DFT results

## BAs (F-43m) at 6.25% Se occupancy of the As site (2.3×10²¹ Se atoms per cm³), periodic array of neutral dopants, at the undoped r2SCAN lattice, no spin-orbit coupling
LAK on r2SCAN geometries results
remark: the same calculation in HSE06 missed its lab check
Fermi level above the valence band edge: 2.100 eV
optical effective mass of the electrons: 0.433 m_e
unscreened plasma energy: 2.70 eV

## antipolar o-ZrO2 (001) film (Pbca, freestanding, 6 cation layers thick), indexed on a 10.1 × 5.3 × 5.1 Å cell, with 2 × (O replaced by NH) on each face per 53 Å² cell
one-shot HSE06 on r2SCAN+rVV10 orbitals and geometries results
remark: not checked against measurements; the bare film is only metastable; sensitive to the arrangement of H
change in ionisation energy from the bare film (from the bulk band edge, mean of both faces): -0.14 eV

## zero-bias junction of w-Al0.67Sc0.33N(0001) with Ti-terminated TiN(111) on both sides, 8 cation planes thick, ordered alloy with zigzag chains of the rarer cation, rock-salt TiN strained to fit the film, abrupt single-domain model, with Pt in place of the metal of the electrode's first plane at its top interface
TASK on r2SCAN+rVV10 geometries results
remark: not checked against measurements; the electrode is strained by up to 5.6%; an electrode reconstructed; such voltages were far off in lab checks, mostly with the wrong sign
built-in voltage (top electron barrier minus bottom, at zero displacement field): 0.88 V

## amorphous GaZnO_x (Ga/Zn = 1/2), O atom (bonded to 1 Ga and 3 Zn; 3.95 Å from the defect) at interstitial H (charge +1; as a hydroxyl; nearest metals Zn at 2.3 Å, Zn at 2.4 Å, Ga at 2.6 Å, Zn at 2.7 Å and Zn at 3.1 Å)
r2SCAN results
remark: not checked against measurements; a learned potential made the glass; includes a lasting rearrangement of the glass; without the cell's charged background, about 0.2 eV higher per unit of positive charge; with the core hole its sign may differ
initial-state O 1s binding-energy shift (relative to its element's mean in the defect-free film): 0.11 eV
initial-state O 1s binding-energy shift (relative to the same atom without the defect): 0.14 eV

## orthorhombic MoN (molybdenum mononitride) (Pnma), interstitial Ar (Ar_i) diffusion, at rest Ar takes a site of N and pushes that atom out
PBEsol on rescaled r2SCAN geometries results
remark: not checked against measurements; the small cell strains the interstitial, raising its energy; the barrier along one axis is at rougher settings; one hop wasn't confirmed by a DFT saddle, so a barrier may be higher
migration barrier for diffusion along [010] (without zero-point energy): 2.61 eV
migration barrier for diffusion along [010] (with zero-point energy from r2SCAN): 2.61 eV

## monoclinic GaAl7N8 (Cm), Sc at the Al position (ScAl), an ordered alloy, on the 2a site with 4 N neighbours at a mean 1.90 Å
r2SCAN with HSE06 band edges + a polaron self-interaction correction results
remark: less sure for a partly filled d or f shell; a charge may not be stable; the host's gap may be too narrow
transition level above valence band (+1/0): 0.04 eV
transition level below conduction band (+1/0): 5.19 eV

## hexagonal VN (vanadium mononitride) (P-6m2), Pd diffusion via vacancies, on N's site, paired with a vacancy of N, rich limits set by the pure elements or spontaneous vacancies, ignoring other compounds
RPBE on r2SCAN geometries results
remark: the same calculation in r2SCAN missed its lab check; an upper bound; diffusion in real samples may be far faster
activation energy of diffusion with equilibrium vacancies (V-rich): 3.14 eV
activation energy of diffusion with equilibrium vacancies (N-rich): 5.09 eV

## H_i near the SiO2/Al0.25Ga0.75N interfaces (polar faces of Al0.25Ga0.75N), 3.6 Å into the amorphous SiO2 from interface 1, the metal face, (0001), of Al0.25Ga0.75N against SiO2, bonded to 1 O at charge +1, bonded to 1 Si at charge -1
TASK results
remark: one site in one model; shallow levels aren't counted; the defect moves or rebonds away from this site; its depth differs with its charge
stable charge with the Fermi level at the VBM of Al0.25Ga0.75N: 1 e
stable charge with the Fermi level at the CBM of Al0.25Ga0.75N: -1 e

## theta-aluminium oxide, Si at the Al position complexed with a vacant O site (SiAl–VO), charge 0, spin 1/2, on the Al site with 4 O at a mean 1.77 Å and the O site with 3 Al at a mean 1.79 Å, about C1 symmetry, nucleus: Al with 5 O at 1.87 to 2.04 Å, with the most spin
HSE06 results
remark: the isotropic part lacks core polarization
principal ²⁷Al hyperfine value (smallest in size): 517 MHz
principal ²⁷Al hyperfine value (middle in size): 517 MHz
principal ²⁷Al hyperfine value (largest in size): 585 MHz

## Ga interstitial near the amorphous Al2O3/amorphous InGaZn4O7 interface, 1.0 Å into the amorphous InGaZn4O7 from interface 1, bonded to 5 O at charge +3, bonded to 3 O + 1 Zn at charge +1
HSE06 results
remark: one site in one model; one charge is only metastable; includes a wider rearrangement of the stack; the defect moves or rebonds away from this site; this method missed its lab check; includes rebonding
vertical level above valence band of amorphous InGaZn4O7 (charge +2 to +3): 0.34 eV
relaxation energy after the vertical transition (charge +2 to +3): 3.44 eV
mass-weighted displacement ΔQ between the charge states (+3/+2): 14.4 amu^½ Å

## (101) surface of α-cristobalite SiO2 with 4.9 Q³ silanols/nm², band of the skeletal bend at Al bonded to C and three O (mixed with the rock of CH3 bonded to C; one mode per cell) at the reacting site after the step O-SiMe3* + [AlMe2(OiPr)]2 → O-Al2Me3(OiPr)2* + SiMe4 (earlier: SiMe3(NMe2) binds at O-H and loses NMe2 as HNMe2), 1.6 nm² cell
r2SCAN+rVV10 results
remark: the product may have lower forms; less sure, as it couples to atoms that were held
share of the named motion in the band: 38 %

## (OH + H)/Si(100)-(2×1) with one pair on every dimer and all pairs oriented alike along the row, band of the O-H stretch of hydrogen-bonded OH bonded to Si (one mode per cell) at the reacting site before the step O-H* + O-MoO2Cl* → (O)2MoO2* + HCl (earlier: MoO2Cl2 binds at O-H and loses Cl as HCl), 1.2 nm² cell
r2SCAN+rVV10 results
mean length of the stretching bonds: 0.972 Å
Cartesian force constant between the bond's two atoms (along the bond): 43.9 eV/Å²
hydrogen-bond length from H to O: 1.87 Å